r²SCAN+D3(BJ) gives ordered SiS0.5Se1.5 [No. 8] a volume of 27.2 Å³ per atom.
r²SCAN+rVV10 gives Li2PbSnS2Se2 [P-42m] (P2 order with 67% unlike pairs) (remark: doubtful: it includes the strain energy of another functional's geometry) a formation energy per atom of -0.93 eV per atom.